Calculated properties

Q: What does r2SCAN+U give for Rb2CeMnO4 [P2/m, monoclinic]?
A: The volume per atom is 17 Å^3/atom.

Q: What does DFT-r2SCAN give for USnN [P4/nmm]?
A: The Fermi-level DOS including spin-orbit effects is 0.61 per eV per atom.

Q: What does DFT-r2SCAN give for La2RhPd [Amm2, orthorhombic]?
A: The imaginary part of the dielectric constant due to interband transitions at 0.5 eV is 19, the imaginary part of the dielectric constant due to interband transitions at 0.75 eV is 23, the imaginary part of the dielectric constant due to interband transitions at 1 eV is 25, the imaginary part of the dielectric constant due to interband transitions at 1.25 eV is 22, the imaginary part of the dielectric constant due to interband transitions at 1.5 eV is 21 and the imaginary part of the dielectric constant due to interband transitions at 2 eV is 22.

Q: What does r2SCAN+rVV10 give for NiPdNbTe3 [P21/m, monoclinic]?
A: The average Bader volume of Ni is 13.6 Å3, the average Bader volume of Pd is 18.2 Å3, the average Bader volume of Nb is 14.5 Å3 and the average Bader volume of Te is 32.0 Å3.